With r2SCAN+rVV10, we obtain for TaIr2 (P2/m) a volume of 15.1 Å3/atom.
Calculations on Zr2AuZn (P4/mmm) with PET-OMat-S (machine-learned potential) yield a bulk modulus B_0 of 112 GPa.
With r2SCAN+rVV10, we obtain for ScTiNi4Al2 (P4/mmm) a volume of 12.9 Å3/atom.
With DFT-PBEsol, we obtain for CsRb5Cl2Br4 (C2/m) an ε_∞ (isotropic average) of 2.548 and a direction-averaged n(0) of 1.596.
With DFT-HSE06, we obtain for Ba2ZnAsP (Ima2) a crystal density of 4.985 g/cm^3, a mean distance to the closest neighbouring atom of 2.819 Å, an a of 6.495 Å, a unit-cell parameter b of 13.33 Å, a cell parameter along the c axis of 6.864 Å and a mean nearest-neighbour (NN) distance of arsenic for a coordination number of 2 of 2.598 Å.
With DFT (LDA), we obtain for Cs3Au2Br (Immm) (at 4 GPa) a volume of 32.7 Å3/atom.
With DFT-r2SCAN, we obtain for SiGe (R-3m) (+1% biaxial strain in the (11-20) plane) a ΔE vs. the undeformed cell of 2.591 meV atom⁻¹ and an average in-plane stress (σ_xx + σ_yy)/2 (tensile > 0) of 1.913 GPa.
Calculations on SrLu2S4 (Fd-3m) with SOGGA yield a volume of 26.3 Å3/atom.
Calculations on Y2AgF8 (C2/m) (on the lattice of La2AgF8) with mBEEF yield a near-Fermi-level density of states (DOS, window half-width ≈ 0.4 eV) of 0.226 states/eV per atom.
Calculations on BaPd2Sn2 (C2/m) with GAM yield a ΔE_f of -0.51 eV atom⁻¹.
Calculations on ZrTi2Se6 (P-3m1) with rVV10 (remark: without LO-TO splitting) yield a highest phonon wavenumber at q = 0 (without LO–TO splitting) of 274 cm⁻¹.
Calculations on Ga2AlAsSb2 (I-4m2) (-3% uniaxial strain along [110]) with DFT-PBEsol yield a near-Fermi-level density of states (DOS, window half-width ≈ 0.2 eV) of 0.365 states/eV per atom, a ΔE vs. the undeformed cell of 6.693 meV atom⁻¹ and a uniaxial stress σ (positive in tension) of -3.165 GPa.
With rev-vdW-DF2, we obtain for Rh2CuSi (P4/mmm) (remark: doubtful: it includes the strain energy of another functional's geometry) a ΔE_f of -0.38 eV atom⁻¹.
Calculations on PbBeSnTe3 (Imm2) with DFT-r2SCAN (remark: doubtful: it relaxed to a cell whose proportions differ from the given one's by over 8%) yield a ΔE_f of -0.15 eV atom⁻¹.
With r2SCAN+D4, we obtain for Hg4At3Br5 (Cm) (remark: doubtful: it includes the strain energy of another functional's geometry) a ΔE_mix vs. Cmc21 HgAt2 and Cmc21 HgBr2 of 7.241 meV atom⁻¹.
Calculations on LaRh3Al2 (P6/mmm) (on the lattice of LaAg3Al2) with DFT-r2SCAN (remark: doubtful) yield a near-Fermi-level density of states (DOS, window half-width ≈ 0.2 eV) of 0.757 states/eV per atom.
With DFT-PBEsol, we obtain for Cu3AuN (Pm-3m) a near-Fermi-level density of states (DOS, window half-width ≈ 0.2 eV) of 0.452 states/eV per atom, a VRH shear modulus G of 52.75 GPa, an isotropic Young's modulus in the Voigt–Reuss–Hill (VRH) scheme of 144.0 GPa, an elastic stiffness coefficient c11 of 257.8 GPa, an elastic stiffness coefficient c12 of 136.9 GPa and an elastic stiffness coefficient c44 of 48.17 GPa.
Calculations on Zn2SiSeS3 (P1) with PET-OMAD-S (machine-learned potential) yield a bulk modulus B_0 of 48 GPa.
Calculations on CoPd3 (P4/mmm) (-2% biaxial strain in the (001) plane) with SOGGA yield a magnetic moment of 0.68 μB per atom. Experimentally, unstrained CoPd3 (phase not stated) has a saturation moment per atom of 0.84 μB.
Calculations on Ba4AgAs (P2/m) with r2SCAN+D3(BJ) yield a ΔE_f of -0.54 eV atom⁻¹.
With r2SCAN+rVV10, we obtain for Pb4SnS4Se (R3m) a calculated min. direct gap of 0.320 eV.
Calculations on CdCoNiPb (F-43m) with DFT-PBEsol yield a volume of 15.5 Å3/atom.
With r2SCANh, we obtain for In3Ga2AlAs6 (C222) a calculated min. direct gap of 1.036 eV.
Calculations on MoTiAl2 (P4/mmm) with SevenNet-l3i5 (machine-learned potential) (remark: doubtful: the cell is unstable against strain in DFT) yield a VRH shear modulus G of 33.34 GPa, an isotropic Young's modulus in the Voigt–Reuss–Hill (VRH) scheme of 92.66 GPa, an elastic stiffness coefficient c11 of 163.5 GPa, an elastic stiffness coefficient c12 of 149.3 GPa, an elastic stiffness coefficient c13 of 115.9 GPa and an elastic stiffness coefficient c33 of 174.9 GPa.
Calculations on PbB2Se2S2 (C2) with DFT-r2SCAN yield an electron effective mass of 0.88 m0.
Calculations on β-MoGe2 (I4/mmm) (+1.6% uniaxial strain along [001], other dimensions held) with r2SCAN+D3(BJ) yield a near-Fermi-level density of states (DOS, window half-width ≈ 0.2 eV) of 0.183 states/eV per atom, a Fermi-surface average of v_F of 4.191 10⁵ m/s, a ΔE vs. the undeformed cell of 4.473 meV atom⁻¹ and a uniaxial stress σ (positive in tension) of 5.806 GPa.
Calculations on Al7P3As2Sb2 (R3m) (on the lattice of Ga7P3As2Sb2) with DFT-HSE06 yield a calculated electronic band gap of 0.76 eV.
Calculations on Sn2Pb3S3Se2 (R-3m) with TM yield a calculated electronic band gap of 0.00 eV.
Calculations on In3AlSbAs3 (Pmm2) with TASK yield an electron effective mass of 0.06 m0.
With DFT-HSE06, we obtain for Tl2Ga3P3S3 (Pm) a mean Ga-site bond distance (CN = 4) of 2.355 Å.
Calculations on Ge5SSe3Te (R3m) (at 1.5 GPa) with DFT-r2SCAN yield a ΔV/V of -4.503 %.
With r2SCAN+rVV10, we obtain for NiSnSeS2 (C2/m) an electron effective mass of 0.42 m0.